Computed values

hydroxylated HfO$_2$ (monoclinic) ($\bar{1}$11), 2.3 terminal + 2.3 bridging OH/nm^2, reaction O-H* + MoCl5 → O-MoCl4* + HCl (first ligand exchange), 1.31 nm² simulation cell / r2SCAN+rVV10 / interatomic distance of the newly created Mo-O bond in the reaction product: 2.27 Å